Sc12Ni5Ga (Immm) | r²SCAN | reflectance (450 nm): 47 % | reflectance (550 nm): 54 % | reflectance (633 nm): 55 % | reflectance (650 nm): 55 %
Sc2MoB6 (P6/mmm) | r²SCAN | reflectance (450 nm): 49 % | reflectance (550 nm): 48 % | reflectance (633 nm): 52 % | reflectance (650 nm): 52 %
Pd6ZnAl5 (Immm) | r²SCAN | reflectance (450 nm): 16 % | reflectance (550 nm): 62 % | reflectance (633 nm): 89 % | reflectance (650 nm): 91 %
Pd2ZnIn (Fm-3m) | r²SCAN | reflectance (450 nm): 32 % | reflectance (550 nm): 54 % | reflectance (633 nm): 79 % | reflectance (650 nm): 82 %
Pd2AgSi4 (R-3m) | r²SCAN | reflectance (450 nm): 49 % | reflectance (550 nm): 54 % | reflectance (633 nm): 59 % | reflectance (650 nm): 60 %
MnNiRuZn (P4mm) | r²SCAN | reflectance (450 nm): 53 % | reflectance (550 nm): 59 % | reflectance (633 nm): 60 % | reflectance (650 nm): 61 %
Sr2PdCu4Sb3 (P-4m2) | r²SCAN | reflectance (450 nm): 42 % | reflectance (550 nm): 46 % | reflectance (633 nm): 45 % | reflectance (650 nm): 43 %
Hf6MoPd (I4/mmm) | r²SCAN | reflectance (450 nm): 54 % | reflectance (550 nm): 54 % | reflectance (633 nm): 54 % | reflectance (650 nm): 55 %
BaAg2Al2 (I4/mmm) | r²SCAN | reflectance (450 nm): 55 % | reflectance (550 nm): 70 % | reflectance (633 nm): 69 % | reflectance (650 nm): 68 %
W3NiP4 (Pm) | r²SCAN | reflectance (450 nm): 46 % | reflectance (550 nm): 49 % | reflectance (633 nm): 50 % | reflectance (650 nm): 50 %
La2NiPdN (P4/mmm) | r²SCAN | reflectance (450 nm): 45 % | reflectance (550 nm): 51 % | reflectance (633 nm): 52 % | reflectance (650 nm): 51 %
LuCu2 (Imma) | r²SCAN | reflectance (450 nm): 48 % | reflectance (550 nm): 69 % | reflectance (633 nm): 75 % | reflectance (650 nm): 75 %
Zr7Pt3 (P6_3mc) | r²SCAN | reflectance (450 nm): 51 % | reflectance (550 nm): 55 % | reflectance (633 nm): 59 % | reflectance (650 nm): 59 %
MnGeAsO (P4/nmm) | r2SCAN+rVV10 | reflectance (450 nm): 34 % | reflectance (550 nm): 34 % | reflectance (633 nm): 32 % | reflectance (650 nm): 32 %
Sr6Bi3O2 (I4/mmm) | r2SCAN+rVV10 | reflectance (450 nm): 25 % | reflectance (550 nm): 23 % | reflectance (633 nm): 18 % | reflectance (650 nm): 17 %
Hf2Te3 (P2_1/m) | r2SCAN+rVV10 | reflectance (450 nm): 37 % | reflectance (550 nm): 34 % | reflectance (633 nm): 34 % | reflectance (650 nm): 34 %